transition-state theory on RPBE with r²SCAN+rVV10's prefactor run on Co monomer at a close-packed step on Mo(110) (remark: the same calculation in r2SCAN+rVV10 missed its lab check on barriers; functionals disagree on its spin) finished: rate constant k(25 °C) per path for descent of the step by hopping = 0.0099 s⁻¹, rate constant k(100 °C) per path for descent of the step by hopping = 8.0 s⁻¹, rate constant k(250 °C) per path for descent of the step by hopping = 17000 s⁻¹, rate constant k(400 °C) per path for descent of the step by hopping = 1.2e+06 s⁻¹
transition-state theory on r²SCAN+rVV10 run on single Zn atom adsorbed at an A-type, square-microfaceted step of Al(111) (remark: this method missed its lab check on barriers) finished: rate constant k(25 °C) per path for descent of the step by hopping = 4.7e+09 s⁻¹, rate constant k(100 °C) per path for descent of the step by hopping = 1.6e+10 s⁻¹, rate constant k(250 °C) per path for descent of the step by hopping = 6.2e+10 s⁻¹
transition-state theory on RPBE with r²SCAN+rVV10's prefactor run on a single Cu adatom at an A step (with a square microfacet) of Re(0001) (remark: the same calculation in r2SCAN+rVV10 missed its lab check on barriers) finished: rate constant k(25 °C) per path for descent of the step by hopping = 6.6e+07 s⁻¹, rate constant k(100 °C) per path for descent of the step by hopping = 5.4e+08 s⁻¹, rate constant k(250 °C) per path for descent of the step by hopping = 6e+09 s⁻¹, rate constant k(400 °C) per path for descent of the step by hopping = 2.3e+10 s⁻¹
transition-state theory on r²SCAN+rVV10 with RPBE's prefactor run on Cr monomer at a close-packed step on Ni(100) (remark: this method missed its lab check on barriers) finished: rate constant k(25 °C) per path for descent of the step by hopping = 0.011 s⁻¹, rate constant k(100 °C) per path for descent of the step by hopping = 8.9 s⁻¹, rate constant k(250 °C) per path for descent of the step by hopping = 19000 s⁻¹, rate constant k(400 °C) per path for descent of the step by hopping = 1.4e+06 s⁻¹
transition-state theory on r²SCAN+rVV10 with RPBE's prefactor run on a single Ir adatom at a B step (with a triangular microfacet) of fcc Co(111) (remark: this method missed its lab check on barriers; the adatom is metastable, as it's lower once it enters or rearranges the surface) finished: rate constant k(25 °C) per path for descent of the step by hopping = 1.8e-09 s⁻¹, rate constant k(100 °C) per path for descent of the step by hopping = 3e-05 s⁻¹, rate constant k(250 °C) per path for descent of the step by hopping = 1.9 s⁻¹, rate constant k(400 °C) per path for descent of the step by hopping = 890 s⁻¹
transition-state theory on r²SCAN+rVV10 run on a single Mn adatom at a B step (with a triangular microfacet) of Mg(0001) (remark: this method missed its lab check on barriers) finished: rate constant k(25 °C) per path for descent of the step by hopping = 4e+07 s⁻¹, rate constant k(100 °C) per path for descent of the step by hopping = 3e+08 s⁻¹, rate constant k(250 °C) per path for descent of the step by hopping = 3e+09 s⁻¹, rate constant k(400 °C) per path for descent of the step by hopping = 1.1e+10 s⁻¹